First-principles data

Al2Si2O5(OH)4 (P1) by r²SCAN+rVV10 -> mean phonon frequency (Al) 423 cm-1, mean phonon frequency (H) 1657 cm-1, mean phonon frequency (Si) 607 cm-1, mean phonon frequency (O) 522 cm-1
RbBe2(BO3)F2 (R-3c) by r²SCAN -> mean phonon frequency (Rb) 79 cm-1, mean phonon frequency (Be) 704 cm-1, mean phonon frequency (B) 939 cm-1, mean phonon frequency (O) 571 cm-1, mean phonon frequency (F) 276 cm-1
Sr2Pd2Al intermetallic (Fdd2) by r²SCAN -> mean phonon frequency (Sr) 102 cm-1, mean phonon frequency (Pd) 93 cm-1, mean phonon frequency (Al) 226 cm-1
NiGa(BO3)2 (P-1) by r²SCAN+U -> mean phonon frequency (Ni) 293 cm-1, mean phonon frequency (Ga) 217 cm-1, mean phonon frequency (B) 882 cm-1, mean phonon frequency (O) 543 cm-1
Ag2TeSeS2 (Cc) by r²SCAN+rVV10 -> mean phonon frequency (Ag) 67 cm-1, mean phonon frequency (Te) 123 cm-1, mean phonon frequency (Se) 134 cm-1, mean phonon frequency (S) 216 cm-1
ordered Ga0.75Al0.25N (Cm) by r²SCAN -> mean phonon frequency (Ga) 244 cm-1, mean phonon frequency (Al) 428 cm-1, mean phonon frequency (N) 606 cm-1
strontium tin telluride Sr5SnTe6 (C2/m) by r²SCAN+rVV10 -> mean phonon frequency (Sr) 107 cm-1, mean phonon frequency (Sn) 69 cm-1, mean phonon frequency (Te) 88 cm-1
strontium osmium phosphide SrOs2P2 (I4/mmm) by r²SCAN -> mean phonon frequency (Sr) 101 cm-1, mean phonon frequency (Os) 139 cm-1, mean phonon frequency (P) 343 cm-1
KSrBe2(BO3)2F (P63/m) by r²SCAN -> mean phonon frequency (K) 142 cm-1, mean phonon frequency (Sr) 132 cm-1, mean phonon frequency (Be) 671 cm-1, mean phonon frequency (B) 916 cm-1, mean phonon frequency (O) 509 cm-1, mean phonon frequency (F) 288 cm-1
AgBF4 (Pnma) by r²SCAN -> mean phonon frequency (Ag) 71 cm-1, mean phonon frequency (B) 897 cm-1, mean phonon frequency (F) 344 cm-1
MnPd2 intermetallic (Pnma) by r²SCAN -> mean phonon frequency (Mn) 175 cm-1, mean phonon frequency (Pd) 137 cm-1
Ba2Ni3O8 (C2/m) by r²SCAN+U -> mean phonon frequency (Ba) 110 cm-1, mean phonon frequency (Ni) 345 cm-1, mean phonon frequency (O) 448 cm-1
barium praseodymium manganese sulfide BaPr2MnS5 (I4/mcm) by r²SCAN -> mean phonon frequency (Ba) 70 cm-1, mean phonon frequency (Pr) 108 cm-1, mean phonon frequency (Mn) 186 cm-1, mean phonon frequency (S) 207 cm-1
MgTiIr2 intermetallic (Fm-3m) by r²SCAN -> mean phonon frequency 216 cm-1, Debye temperature of the mean phonon frequency 415 K, widest phonon gap 59 cm-1, zero point energy 40.2 meV/atom, isochoric specific heat at 298 K 0.197 J/(g K)
BaSn2 intermetallic (P-3m1) by r²SCAN -> mean phonon frequency (Ba) 75 cm-1, mean phonon frequency (Sn) 105 cm-1
Ag2In2SiS6 (Cc) by r²SCAN -> mean phonon frequency (Ag) 63 cm-1, mean phonon frequency (In) 120 cm-1, mean phonon frequency (Si) 397 cm-1, mean phonon frequency (S) 249 cm-1
RbEuSiS4 (P212121) by r²SCAN+rVV10 -> mean phonon frequency (Rb) 66 cm-1, mean phonon frequency (Eu) 97 cm-1, mean phonon frequency (Si) 384 cm-1, mean phonon frequency (S) 230 cm-1
zinc nickel platinum oxide ZnNiPt2O6 (Cmmm) by r²SCAN+U -> mean phonon frequency (Zn) 151 cm-1, mean phonon frequency (Ni) 294 cm-1, mean phonon frequency (Pt) 207 cm-1, mean phonon frequency (O) 530 cm-1
barium chloride BaCl2 (P-62m) by r²SCAN+rVV10 -> mean phonon frequency (Ba) 86 cm-1, mean phonon frequency (Cl) 146 cm-1
KSn(C2O4)F (P21/c) by r²SCAN+rVV10 -> mean phonon frequency (K) 127 cm-1, mean phonon frequency (Sn) 119 cm-1, mean phonon frequency (C) 954 cm-1, mean phonon frequency (O) 491 cm-1, mean phonon frequency (F) 252 cm-1
magnesium indium tin oxide MgIn2SnO6 (R3) by r²SCAN -> mean phonon frequency (Mg) 309 cm-1, mean phonon frequency (In) 174 cm-1, mean phonon frequency (Sn) 214 cm-1, mean phonon frequency (O) 444 cm-1
PtGe2Te2S2 (C2/m) by r²SCAN+rVV10 -> mean phonon frequency (Pt) 135 cm-1, mean phonon frequency (Ge) 177 cm-1, mean phonon frequency (Te) 133 cm-1, mean phonon frequency (S) 212 cm-1
bismuth nickel iridium oxide BiNiIrO6 (P42nm) by r²SCAN+U -> mean phonon frequency (Bi) 142 cm-1, mean phonon frequency (Ni) 225 cm-1, mean phonon frequency (Ir) 205 cm-1, mean phonon frequency (O) 445 cm-1
GeO2 (I-4m2) by r²SCAN -> mean phonon frequency (Ge) 301 cm-1, mean phonon frequency (O) 491 cm-1